DFT results

## V$_5$W$_5$Si$_6$ in Amm2
r2SCAN meta-GGA results
magnetic moment: 0.00 μB/atom

## Co$_3$Cu$_2$Ga$_8$ in Cmmm
r2SCAN meta-GGA results
mean Bader basin volume (Co): 12.9 Å³
mean Bader basin volume (Cu): 14.1 Å³
mean Bader basin volume (Ga): 14.6 Å³

## Mg$_4$Ag$_2$In$_3$ in P-1
r2SCAN meta-GGA results
states at the Fermi level: 0.34 per eV per atom

## KPbPS$_4$ in P2$_1$/m
r²SCAN+rVV10 results
formation energy: -0.82 eV/atom

## ErNiAl in P-62m
r2SCAN meta-GGA results
colour CIELAB (L*): 79
colour CIELAB (a*): -4
colour CIELAB (b*): 0.00
colour CIELAB (C*): 4

## CsMgInCl$_6$ in P312
r²SCAN + SOC results
valence spin splitting: 6 meV
conduction spin splitting: 0.00 meV

## ScTi$_2$TaN$_4$ in P2/m
r2SCAN meta-GGA results
width of hyperbolic range: 0.00 eV
mean interband ε2 from 800 to 2500 nm: 21

## Sc$_2$Mg$_2$Ir$_4$B in I4/mmm
r2SCAN meta-GGA results
electrons per atom (filled shells, Sc 3d): 1.8
band centre from the Fermi level (filled shells, Sc 3d): -2.82 eV
electrons per atom (filled shells, Ir 5d): 8.2
band centre from the Fermi level (filled shells, Ir 5d): -2.95 eV
electrons per atom (filled shells, B 2p): 2.8
band centre from the Fermi level (filled shells, B 2p): -5.16 eV

## Zr$_4$Ir$_7$Sn$_6$ in Im-3m
r2SCAN meta-GGA results
shear modulus: 90.2 GPa
Young's modulus: 233 GPa
Poisson ratio: 0.29
density: 12.8 g/cm³
hydrostatic bulk modulus: 185 GPa
universal anisotropy index: 0.01

## C$_{14}$H$_8$O$_4$ in P2$_1$/c
r²SCAN+rVV10 shifted to the HSE06 gap results
calculated onset above band gap: 0.07 eV
onset of direct absorption at 10 per μm: 2.60 eV
direct absorption at 589 nm: 0.00 per μm
efficiency of an ideal solar cell 0.5 μm thick by direct absorption: 12.1 %

## Hf$_3$ZrNi$_2$ in Cmcm
r2SCAN meta-GGA results
interband ε2 (3 eV): 12
interband ε2 (5 eV): 6.5

## SrScCmO$_4$ in Cmc2$_1$
r2SCAN meta-GGA results
net moment: 0.00 μB per formula unit

## K$_2$CdHBr$_5$ in Cmc2$_1$
r²SCAN+rVV10 shifted to the HSE06 gap results
onset of direct absorption at 1 per μm: 4.28 eV
calculated onset above band gap: 0.32 eV
onset of direct absorption at 10 per μm: 4.99 eV
direct absorption at 589 nm: 0.00 per μm
efficiency of an ideal solar cell 0.5 μm thick by direct absorption: 0.0 %

## Ba$_4$Pd$_2$Al$_3$ in C2/m
r2SCAN meta-GGA results
resistivity times mean free path along worst axis: 76.6 ×10⁻¹⁶ Ω m²

## AgAuI6 in P-1
r²SCAN+rVV10 results
field gradient Vzz (Ag): -5.40 ×10²¹ V/m²
field gradient's asymmetry (Ag): 0.34

## perovskite SrRhO$_3$ in Pnma
r2SCAN meta-GGA results
mean Bader basin volume (Sr): 15.0 Å³
mean Bader basin volume (Rh): 10.8 Å³
mean Bader basin volume (O): 11.6 Å³

## C6H8N10O10 in P-1
r²SCAN+rVV10 results
bulk modulus: 23 GPa

## MgMnCu$_4$Ga$_2$ in P4/mmm
r2SCAN meta-GGA results
width of hyperbolic range: 0.00 eV
mean interband ε2 from 800 to 2500 nm: 24

## ZrMn2Pt9 in P4/mmm
r2SCAN meta-GGA results
mean Bader charge (Zr): 1.95 e
mean Bader charge (Mn): 1.12 e
mean Bader charge (Pt): -0.47 e

## Th$_2$Np$_2$N$_7$ in Fd-3m
r2SCAN meta-GGA results
magnetic moment: 0.09 μB/atom

## La$_3$PtGa$_{10}$ in Pmmm
r2SCAN meta-GGA results
states at Fermi level with spin-orbit coupling: 0.30 per eV per atom

## HfPd$_8$Ga$_2$ in C2/m
r2SCAN meta-GGA results
states at the Fermi level per eV per atom of its element (Hf 5d): 0.74
states at the Fermi level per eV per atom of its element (Pd 4d): 0.24
states at the Fermi level per eV per atom of its element (Ga 4s): 0.12
states at the Fermi level per eV per atom of its element (Ga 4p): 0.41

## BaAgZn in P-6m2
r2SCAN meta-GGA results
elastic constant (C11): 53.9 GPa
elastic constant (C12): 39.3 GPa
elastic constant (C13): 24.4 GPa
elastic constant (C33): 37.3 GPa
elastic constant (C44): 10.5 GPa

## AsTe in P-3m1
r²SCAN+rVV10 results
formation energy: 0.03 eV/atom